When the gas-phase dissociation AlHEt2 → AlEt2 + H is calculated with CCSD(T)//ωB97X-D3(BJ) (remark: not checked against measurements), the bond dissociation energy D_0 is 3.61 eV.
We ran r2SCAN-D4//ωB97X-D3(BJ) on the gas-phase dissociation IrO2I2 → IrO2I + I (remark: not checked against measurements) and found that its bond dissociation energy D_0 is 0.86 eV.